Computed values

compound; symmetry; system; theory; remark; result
cubic BAs; F-43m; Zr on B's site; r²SCAN with HSE06 band edges; "a further charge may be stable; this method missed its lab check"; "most positive stable charge state 1 e; minimum stable charge q_min 0.00 e"
gas-phase dissociative ionization e⁻ + HfH(NMe2) → HfH + NMe2⁺ + 2 e⁻; -; -; CCSD(T)//ωB97X-D3(BJ); "not checked against measurements; the spin-orbit correction may lower a closed shell slightly too much; a ground state's spin is unsure; the ion is taken intact, though it has a lower isomer"; thermochemical threshold at 0 K 13.11 eV
O⁻ production by DEA to gas-phase MoOCl3 with MoCl3 as the neutral fragment; -; -; CCSD(T)//ωB97X-D3(BJ); "not checked against measurements; some of this molecule's thresholds have a large triples correction"; thermochemical threshold at 0 K 4.75 eV
the aqueous cleavage of the Si-O bond of Si(OH)F2-OSi(OH)3 (a cluster model of SiO2) by water (helped by H3PO4); -; 3 further explicit waters, etchant at 1 mol/L, associative path; ωB97M-V/SMD//B3LYP-D4; this method missed its lab check; "electronic energy of the reactant complex relative to the isolated reactants -65.5 kJ mol⁻¹; electronic energy of the first transition state (Si-O bond formation) relative to the separated reactants -46.1 kJ mol⁻¹; electronic energy of formation of the first intermediate (adduct) from the isolated reactants -57.5 kJ mol⁻¹; electronic energy of TS2 (H transfer) relative to the separated reactants -45.4 kJ mol⁻¹; electronic energy ΔE of intermediate 2 (adduct) referenced to the free reactants -48.4 kJ mol⁻¹; ΔEel of the H-transfer transition state TS3 vs. separated reactants -30.8 kJ mol⁻¹"
bare Pnma-NiSi(010) (shortest cell edge along b); -; "F atom (in F5Mo; bonded to Mo, and to Si of the surface; one of 2 alike) of reacted MoF6 (split into F4Mo (on Ni and Si) and 2 × F (on Si)), 0.89 nm⁻² coverage"; PBEsol ΔSCF on r²SCAN+rVV10 geometries; "not checked against measurements; the thin slab distorts; the surface is metastable, as it has a lower form; other products may be lower"; F 1s binding energy shift relative to F bonded to Mo in gas-phase MoF6 (work function of the adsorbate-free surface added) -3.24 eV
a free-standing (100) film of 6 cation layers cut from antipolar orthorhombic (Pbca) Hf0.5Zr0.5O2; -; indexed on a 10.0 × 5.2 × 5.1 Å cell, Hf and Zr in alternate planes, with 2 H2O taken up on each face per 27 Å² cell; HSE06 on r²SCAN+rVV10 geometries; the same calculation in r2SCAN+rVV10 missed its lab check; "surface energy γ (mean of both faces, relative to the crystal and free H2O at 0 K) 0.0 J m-2; binding energy per adsorbed H2O relative to the pristine film (negative for favorable binding) -1.558 eV"
CH3NCH adsorbed on the Si-terminated NbSi2(10-12) surface; -; -; rev-vdW-DF2; -; "q_Bader(ads) -1.46 e; work-function difference between the surface with and without the adsorbate, one adsorbate per 1.53 nm² -0.44 eV; highest adsorbate normal-mode frequency (harmonic approximation) 3017 cm-1"
hydroxylated monoclinic HfO2 (-111) facet with 2.3 terminal OH and 2.3 μ-OH groups per nm²; -; O atom (bonded to C) of intact adsorbed W(CO)6, 0.76 nm⁻² coverage; r²SCAN on r²SCAN+rVV10 geometries; a bond of the surface opens; "Bader charge on O in the ground state -1.14 e; QTAIM charge of O in the presence of the core hole, including the hole's charge -0.69 e; adsorbate Bader electron gain in the core-hole state (overstates charge transfer) 0.16"
clean Ge(001)-(2×1); -; "reaction BCl3(g) → BCl2* + Cl* (dissociative adsorption; the two halves go to neighbouring atoms of two dimers in one row) at whichever two nearby dimer atoms give the lowest path (bare Ge and bare Ge), cell cross-section 2.56 nm² parallel to the surface"; r²SCAN+rVV10; -; "d(B-Ge) of the new bond, product 2.05 angstrom; d(Cl-Ge) of the new bond, product 2.21 angstrom"
electron-induced loss of a singly charged hydrogen cation from gas-phase MnH(CO) leaving neutral Mn(CO) and 2 free electrons; -; -; ωB97M-V//ωB97X-D3(BJ); "not checked against measurements; a ligand is only loosely held, with no true bond"; thermochemical threshold at 0 K 15.59 eV
third transition state in the aqueous cleavage of the Si-O bond of Si(CH=CH2)(OH)2-OSiH3 (a cluster model of a low-k film or a silane's monolayer) by H3PO4; -; "3 further explicit waters, etchant at 1 mol/L, associative path; at this point: Si-O breaks"; B3LYP-D4/C-PCM; -; "distance between the central Si and the leaving O 2.295 angstrom; modulus of the imaginary frequency ωi 57 cm-1"
bare Ir(111) surface; -; O atom (bonded to 2 O, and to Ir of the surface) of intact adsorbed O3, 0.98 nm⁻² coverage; PBEsol ΔSCF on r²SCAN+rVV10 geometries; "not checked against measurements; at best metastable, as a reacted form is lower"; core-level O 1s binding-energy shift (relative to O bonded to 2 O in gaseous O3, after adding the adsorbate-free surface's work function) -8.64 eV
gaseous PdOBr⁻; -; triplet, anion of: bromooxopalladium; B2GP-PLYP-D3(BJ)//ωB97X-D3(BJ); the singlet is spin-contaminated, so the true gap is probably about twice this; electronic energy difference (singlet minus triplet) 0.85 eV
Pt(MeCp)Me3 adsorbed on bare amorphous InGaZnO4; -; associative (non-dissociative) adsorption at 0.86 nm⁻²; rev-vdW-DF2//r²SCAN+rVV10; "not checked against measurements; one small patch, and a learned potential made the glass"; Ead (negative values indicate attraction to the surface) -1.21 eV
cadmium-doped HfO2 in the polar Pca2_1 phase, Cd on 3.12% of cation sites with compensating V_O on 1.56% of O sites; -; stress-free boundary conditions, one quasirandom Hf31CdO63 simulation cell, whole-cell polarization switching that swaps polar and spacer layers; DFT-LDA; not checked against measurements; "energy difference between the reversed and initial states at fixed dopant positions 17.5 meV per formula unit; half the switched polarization along c 54.0 μC/cm²"
SiO2/4H-SiC(1-100) interface; -; "O atom (bonded to 1 H at 1.04 Å, 1 C at 1.53 Å and 1 Si at 1.79 Å; bonded to the added H; 0.3 Å into the amorphous SiO2 from the interface) at interstitial H (charge +1; 0.5 Å into the amorphous SiO2 from the interface) in a stack"; PBEsol ΔSCF on HSE06 geometries; "atoms' shifts narrowly missed their lab check; one small model of the interface"; "O 1s CLS vs. the same atom with the defect absent 2.78 eV; ΔEB^initial(O 1s) vs. the same atom without the defect 2.69 eV; final-state (screening) contribution to the O 1s binding energy shift relative to the same atom in the defect-free structure 0.09 eV"